Mg3CdS2Te2 [#160]; B3LYP; calculated band gap: 2.0 eV
W2Mo2S7Te [#156]; r2SCAN+D3(BJ); calculated band gap: 0.4 eV
ScIn2B2N5 [#160], at the lattice parameters of In2GaB2N5; HSE06; calculated band gap: 2.2 eV
chalcopyrite cadmium silicon phosphide, uniaxial strain ε = -0.8% along [110]; mTASK; calculated band gap: 2.4 eV [measured: unstrained CdSiP2 (I-42d): band gap 2.2 eV]
Au2InSb [#123], uniaxial ε_[100] = +1%, ε⊥ = 0; HSE06; calculated band gap: 0.0 eV
SnCdPb2Se2S2 [#6], (100)-plane biaxial strain: +0.8%; HSE06; calculated band gap: 0.2 eV
MnGeCl4 [#12]; rVV10; calculated band gap: 1.8 eV
CoPtGeSi [#99], at the lattice parameters of PtTiGeSi; MVS; calculated band gap: 0.0 eV